DFT results

N_O in amorphous In-Ga-Zn-O (In:Ga:Zn = 2:3:1), original O-site coordination: 1 Ga + 3 In at 1.98, 2.14, 2.20 and 2.28 Å, respectively
functional: HISS
remark: a learned potential made the glass; not checked against measurements, and a related check on crystals missed; a single hole may be bound too weakly; one site in one model
trap depth E$_c$ − E$_t$ (+1/0): -0.07 eV
trap level E$_t$ − E$_v$ (+1/0): 3.48 eV

an O vacancy in amorphous In-Ga-Zn oxide (In:Ga:Zn = 2:1:2), mean over sites
functional: HSE06 (relaxed in HSE06)
remark: a learned potential made the glass; not checked against measurements; the RPA puts such levels lower in energy; leaves out sites that trap nothing, so probably too deep for the whole film; some of its traps are shallow in r2SCAN, and may ionise in a larger cell
trap depth E$_c$ − E$_t$ (+2/0): -0.33 eV

interstitial H in amorphous In-Ti oxide (In:Ti = 5:1), mean over sites
functional: hybrid DFT (HSE06)
remark: a learned potential made the glass; not checked against measurements; the RPA puts such levels lower in energy; single trapped electrons weren't searched, and may be lower in hybrids
charge transition level ε(+1/-1) below the CBM with the -1 state restricted to the hydride: -0.91 eV

interstitial H in amorphous In-Al-Zn oxide (In:Al:Zn = 3:1:2), 154-atom sample no. 5
functional: DD-PBE0
remark: a learned potential made the glass; not checked against measurements
+1/-1 charge-state transition level measured downward from the CBM (each charge at its preferred site, non-hydride configurations excluded at -1): -0.54 eV
E$_c$ − E(+1/-1), lowest-energy site for each charge state: -0.23 eV